DFT results

YOs2Si2 (I4/mmm) by PBEsol → density of states within about 0.4 eV of the Fermi level 0.575 states/eV per atom
SnW2MoS8 (Pmm2), P substituting for S (P_S) (next to 1 Mo and 2 W), 1/16 substitution by rev-vdW-DF2 → density of states within about 0.4 eV of the Fermi level 0.312 states/eV per atom
ZrPd9Sb2 (P4/mmm), neutral Pd vacancy (V_Pd) (site 1 of 4), 24-atom host supercell by SOGGA11 → density of states within about 0.4 eV of the Fermi level 0.502 states/eV per atom
Fe2Co3 (P-6m2), Ru substituting for Fe (Ru_Fe) (site 1 of 2), with 25% ruthenium by r2SCAN → density of states within about 0.4 eV of the Fermi level 0.937 states/eV per atom, spin polarisation near the Fermi level -55.95 %, net spin moment of the cell 17.54 μB, largest spin moment on one atom 2.666 μB
Hf3PdNiAuAl3 (P3), neutral Au-on-Al antisite defect (Au_Al), 27-atom host supercell by HSE06 → density of states within about 0.4 eV of the Fermi level 0.416 states/eV per atom
Ca4Pd2N (I4/mmm), P substituting for N (P_N), 1/5 substitution by PBEsol → density of states within about 0.4 eV of the Fermi level 0.440 states/eV per atom
La2RhZn3 (Pmm2), Pt substituting for Rh (Pt_Rh), 1/4 substitution by optB88-vdW → density of states within about 0.4 eV of the Fermi level 0.742 states/eV per atom
Hf3Mn2Ir (P4/mmm) by r2SCAN → density of states within about 0.4 eV of the Fermi level 0.645 states/eV per atom, spin polarisation near the Fermi level -59.03 %, largest spin moment on one atom 0.663 μB
Ti6IrGe2 (P-62m), neutral Ge vacancy (V_Ge), 27-atom host supercell by HSE06 → density of states within about 0.4 eV of the Fermi level 0.791 states/eV per atom
Ta2V3Rh (P6_3/mmc), Hf substituting for Ta (Hf_Ta), 1/12 substitution by r2SCAN → density of states within about 0.4 eV of the Fermi level 0.888 states/eV per atom
Mo6TlS8 (R-3), Se substituting for S (Se_S) (3-fold site), 1/16 substitution by rSCAN → density of states within about 0.4 eV of the Fermi level 0.572 states/eV per atom
ZrNiSi (P4/nmm), Al substituting for Ni (Al_Ni), 1/8 substitution by HSE06 → density of states within about 0.4 eV of the Fermi level 0.344 states/eV per atom